First-principles data

## orthorhombic Os2YB3 (Cmcm, #63)
r2SCAN meta-GGA results
density: 12.21 g cm⁻³
energy above the convex hull of competing phases: 72 meV atom⁻¹
cohesive energy of the solid: 6.96 eV per atom
DOS at the Fermi level: 0.25 per eV per atom

## tetragonal Rb2N3I (P4/mbm, #127)
rev-vdW-DF2 results
net magnetization: 0.00 Bohr magnetons per atom